Simulation summary

Within ωB97M-V//ωB97X-D3(BJ), the reaction TaOI2(g) + e⁻ → TaI2⁺(g) + O(g) + 2e⁻ (remark: not checked against measurements) is found to have a thermodynamic energy threshold E_thr at 0 K of 15.49 eV.

Within ωB97M-V//ωB97X-D3(BJ), the C2H4⁺ + Mo + 2e⁻ fragmentation channel of gas-phase Mo(C2H4) under electron ionization (remark: not checked against measurements) is found to have a thermodynamic energy threshold E_thr at 0 K of 10.94 eV.

the gas-phase ion-pair formation e⁻ + GeMe2 → GeMe⁺ + CH3⁻ + e⁻ was studied in ωB97M-V//ωB97X-D3(BJ) (remark: not checked against measurements; a structure keeps a stray imaginary mode), where its thermodynamic energy threshold E_thr at 0 K equals 9.57 eV.

Within B2GP-PLYP-D3(BJ)//ωB97X-D3(BJ), the gas-phase ion-pair formation e⁻ + InH2Ph → InHPh⁺ + H⁻ + e⁻ (remark: not checked against measurements) is found to have a thermodynamic energy threshold E_thr at 0 K of 8.52 eV.

Within r2SCAN-D4//ωB97X-D3(BJ), the gas-phase dissociative ionization e⁻ + FeCp(SiH3)(CO) → Fe(SiH3)(CO)⁺ + Cp + 2 e⁻ (remark: not checked against measurements; a ground state's spin is unsure) is found to have a thermodynamic energy threshold E_thr at 0 K of 11.15 eV.

the gas-phase ion-pair formation e⁻ + i-Si4H10 → Si(SiH3)3⁺ + H⁻ + e⁻ was studied in ωB97M-V//ωB97X-D3(BJ) (remark: not checked against measurements), where its thermodynamic energy threshold E_thr at 0 K equals 9.96 eV.

the gas-phase dissociative ionization e⁻ + PtMe3(OH) → PtMe2(OH) + CH3⁺ + 2 e⁻ was studied in r2SCAN-D4//ωB97X-D3(BJ) (remark: not checked against measurements), where its thermodynamic energy threshold E_thr at 0 K equals 12.08 eV.

the gas-phase ion-pair formation e⁻ + GeMe3(NH2) → GeMe2(NH2)⁺ + CH3⁻ + e⁻ was studied in B2GP-PLYP-D3(BJ)//ωB97X-D3(BJ) (remark: not checked against measurements), where its thermodynamic energy threshold E_thr at 0 K equals 9.23 eV.

the ion-pair process e⁻ + Ir(CO)4 → [Ir(CO)3]⁻ + [CO]⁺ + e⁻ (gas phase) was studied in B2GP-PLYP-D3(BJ)//ωB97X-D3(BJ) (remark: not checked against measurements), where its thermodynamic energy threshold E_thr at 0 K equals 12.67 eV.

the gas-phase dissociative ionization e⁻ + AlF3(py) → AlF3⁺ + pyridine + 2 e⁻ (py: pyridine) was studied in ωB97M-V//ωB97X-D3(BJ) (remark: not checked against measurements), where its thermodynamic energy threshold E_thr at 0 K equals 15.99 eV.

Within CCSD(T)//ωB97X-D3(BJ), the gas-phase dissociative ionization e⁻ + BH2Ph → BHPh + H⁺ + 2 e⁻ (remark: not checked against measurements) is found to have a thermodynamic energy threshold E_thr at 0 K of 18.10 eV.

Within CCSD(T)//ωB97X-D3(BJ), the gas-phase dissociative ionization e⁻ + RuMeF → RuMe⁺ + F + 2 e⁻ (remark: not checked against measurements; a ground state's spin is unsure) is found to have a thermodynamic energy threshold E_thr at 0 K of 12.10 eV.